crystal  space group  theory  remark  hole effective mass (harmonic mean over directions) [mₑ]
AsSeCl  P3m1  rSCAN  -  0.847
Sr<sub>6</sub>N<sub>2</sub>BiSb  Fm-3m  LDA  doubtful: the gap is so narrow that the bands may be inverted  0.141